Simulation summary

Ga4Al2AsSb5 in P3m1, Sn substituting for Sb (site 3 of 5), 1 in 20 by SCAN+rVV10 (remark: doubtful: the moment doesn't fit the electron count, so bands are partly filled on this k-mesh) => net spin moment of the cell 0.555 μB, largest spin moment on one atom 0.087 μB
Cs₂AgCl₃ in Pnma, neutral hydrogen at an interstitial site, cell size N_atoms = 48 by r2SCAN+D3(BJ) => net spin moment of the cell 1 μB, largest spin moment on one atom 0.250 μB